DFT results

| crystal | space group | system | theory | result |
|---|---|---|---|---|
| Sc2GaAlO6 | P-6m2 | -1.2% uniaxial strain along [11-20] | MACE-MPA-0 (machine-learned potential) | E(ε) − E(0) 1.042 meV/atom; longitudinal stress in uniaxial tension (+) or compression (−) -2.558 GPa |
| Hf2Al3C4 | P63/mmc | +5.4% shear strain between [0001] and [1-100] | r²SCAN | mean nearest-neighbor separation 2.082 angstrom; shortest bond length from Al to its first coordination sphere 1.918 angstrom; maximum distance from Al to its first-shell neighbors 2.069 angstrom |
| Ga4TeSe2S | Cm | +2.4% biaxial strain in the (001) plane | rev-vdW-DF2 | hole effective mass (harmonic mean over directions) 0.319 m_e; E(ε) − E(0) 5.844 meV/atom; average in-plane stress (tensile positive) 1.670 GPa |
| hafnium ruthenium iridium oxide HfRu2IrO8 | C2/m, no. 12 | uniaxially strained by +2.4% along [100], zero transverse strain | GGA-PBE | calculated band gap 0.00 eV |